Calculated properties

Compound; Case; Theory; Remark; lg(k_fwd/s⁻¹) at 200 °C; lg(k_fwd/s⁻¹) at 300 °C; lg(k_fwd/s⁻¹) at 400 °C
CH₃CH₂I* dissociation to CH₃CHI* + H* on CH₂CHCHCH₂/Mo(110) with 1.8 CH₂CHCHCH₂ species/nm²; in-plane cell area 1.12 nm²; harmonic transition-state theory on optB88-vdW//rev-vdW-DF2; "the same calculation in rev-vdW-DF2 missed its lab check on clean surfaces' barriers; the layer has a lower arrangement that the search missed; only an estimate, as no saddle converged; may be too fast, as any rise to the separated fragments isn't counted; a reactant or product has no intact minimum; further bonds break past the saddle"; 12.1; 12.2; 12.3